step in which adsorbed Al(CH₃)₂Cl and adsorbed Ti(CH₃)Cl₃ react to give adsorbed Al(CH₃)₂Cl₂ and adsorbed Ti(CH₃)Cl₂ on Al-terminated Al₃Ti(110) by rev-vdW-DF2 (remark: further bonds break past the saddle) → stretched Ti-Cl bond length in the TS geometry (bond breaking) 3.42 angstrom, length of the forming Al-Cl bond in the transition state 2.79 angstrom, absolute value of the transition-state imaginary frequency, frozen slab 71 cm⁻¹, Bader charge on the adsorbate in the transition state (net) -2.65 e, change in forward activation energy on including zero-point energy -0.01 eV
elementary step *Ti(CH₃)Cl₃ + *Si → *Ti(CH₃)Cl₂ + *SiCl on the Si–Ti-terminated (0001) surface of Ti₅Si₃ by rev-vdW-DF2 (remark: the program warned about an electronic state; the barrier may be too low, as DFT didn't follow the whole path) → stretched Ti-Cl bond length in the TS geometry (bond breaking) 3.10 angstrom, length of the forming Cl-Si bond in the transition state 2.47 angstrom, absolute value of the transition-state imaginary frequency, frozen slab 86 cm⁻¹, Bader charge on the adsorbate in the transition state (net) -1.24 e, change in forward activation energy on including zero-point energy -0.06 eV